First-principles data

[r²SCAN+rVV10 shifted to the HSE06 gap] BiTeBr (space group P3m1, No. 156): refractive index for 589 nm light polarised normal to the c axis = 4.00, real part of the refractive index for E ∥ c at 589 nm = 3.45